First-principles data

According to LDA, theta-dinickel silicide has a D(E) averaged from about 0.2 eV below to about 0.2 eV above E_F of 0.547 states/eV per atom.
At the LDA level, TeMoN2Br2 in P-6m2, no. 187 (remark: doubtful) shows a D(E) averaged from about 0.2 eV below to about 0.2 eV above E_F of 0.483 states/eV per atom and a highest spin magnetic moment among all atomic sites of 0.001 Bohr magnetons.
At the rSCAN level, InPN2 in P3m1, no. 156 shows a D(E) averaged from about 0.2 eV below to about 0.2 eV above E_F of 0.208 states/eV per atom and a mean carrier speed at the Fermi energy of 4.971 10⁵ m/s.
According to PBEsol, Ni3Sn2Sb2 in Cm, no. 8 (+1.5% biaxial strain in the (001) plane) has a D(E) averaged from about 0.2 eV below to about 0.2 eV above E_F of 0.430 states/eV per atom, a ΔE vs. the undeformed cell of 4.318 meV/atom and an average of the two in-plane principal stresses (tension taken as positive) of 2.605 GPa.
At the PBE level, molybdenum monocarbide (MoC) in F-43m, no. 216 shows a D(E) averaged from about 0.2 eV below to about 0.2 eV above E_F of 0.607 states/eV per atom and a mean carrier speed at the Fermi energy of 3.767 10⁵ m/s.
According to WC, CdBe2Ge2 in P4/nmm, no. 129 (remark: doubtful) has a D(E) averaged from about 0.2 eV below to about 0.2 eV above E_F of 0.173 states/eV per atom.
At the r2SCAN level, ZnZr2NiIn in Cmmm (at 2.5 GPa) shows a D(E) averaged from about 0.2 eV below to about 0.2 eV above E_F of 0.536 states/eV per atom.
At the PBEsol level, Co3Pt2Ni3 in P-4m2, no. 115 (+2% biaxial strain in the (001) plane) shows a D(E) averaged from about 0.2 eV below to about 0.2 eV above E_F of 1.239 states/eV per atom, a spin polarisation near the Fermi level of -65.48 %, a highest spin magnetic moment among all atomic sites of 1.799 Bohr magnetons, a ΔE vs. the undeformed cell of 8.040 meV/atom and an average of the two in-plane principal stresses (tension taken as positive) of 5.525 GPa.
At the PBE level, ReCuZnAl in P4mm, no. 99 (at 8 GPa) shows a D(E) averaged from about 0.2 eV below to about 0.2 eV above E_F of 0.728 states/eV per atom and a mean carrier speed at the Fermi energy of 4.274 10⁵ m/s.
At the optB88-vdW level, Sc3CoC4 in Immm, no. 71 (+4.5% biaxial strain in the (001) plane) shows a D(E) averaged from about 0.2 eV below to about 0.2 eV above E_F of 0.478 states/eV per atom.
At the LDA level, SnSi3Ge4 in P3m1, no. 156 (+1.5% shear strain between [0001] and [1-100]) shows a D(E) averaged from about 0.2 eV below to about 0.2 eV above E_F of 0.106 states/eV per atom, a ΔE vs. the undeformed cell of 0.613 meV/atom and a shear stress of 0.583 GPa.
At the PBE level, WC in Fm-3m shows a D(E) averaged from about 0.2 eV below to about 0.2 eV above E_F of 0.540 states/eV per atom, a VRH shear modulus G of 167.1 GPa, an elastic tensor component C12 of 181.6 GPa, an elastic tensor component C44 of 117.1 GPa, an isotropic Poisson ratio (VRH) of 0.302 and a v_L (polycrystal) of 6.181 km s⁻¹. Experiment gives WC (P-6m2) a shear modulus of 280 GPa and a longitudinal speed of sound of 6.89 km/s (ultrasonic). Experiment gives WC (hexagonal, P-6m2) a Poisson's ratio of 0.22.
At the rVV10 level, Pd3Ge in Fm-3m, no. 225 (at 15 GPa) shows a D(E) averaged from about 0.2 eV below to about 0.2 eV above E_F of 0.463 states/eV per atom and a mean carrier speed at the Fermi energy of 7.238 10⁵ m/s.
According to PBE+D3(BJ), SbNbS4 in P-6m2 (-1% biaxial strain in the (0001) plane) has a D(E) averaged from about 0.2 eV below to about 0.2 eV above E_F of 0.612 states/eV per atom.
At the r2SCAN level, dicobalt silicide (Co2Si) in P63/mmc, no. 194 shows a D(E) averaged from about 0.2 eV below to about 0.2 eV above E_F of 0.740 states/eV per atom.
According to r2SCAN, In2B3N3As2 in R3m (at 6 GPa) (remark: doubtful) has a D(E) averaged from about 0.2 eV below to about 0.2 eV above E_F of 0.141 states/eV per atom.